First-principles data

- Na3Li2AlSi2O8 (Cmce): DFT-HSE06 calculated band gap 5.98 eV
- Zr4N3S (P63/mmc): DFT-HSE06 calculated band gap 0.00 eV
- RaGaSnH (P3m1): DFT-HSE06 calculated band gap 0.69 eV
- Fr2UBr6 (francium uranium bromide) (Fm-3m): DFT-HSE06 calculated band gap 3.04 eV
- KBiSnI6 (potassium bismuth tin iodide) (P312): DFT-HSE06 calculated band gap 2.65 eV
- NaTlB2Cl8 (R-3): DFT-HSE06 calculated band gap 6.57 eV
- Rb2Mo(IO3)6 (R-3): DFT-HSE06 calculated band gap 1.93 eV
- BaCaLaBiO6 (P42/nnm): DFT-HSE06 calculated band gap 3.84 eV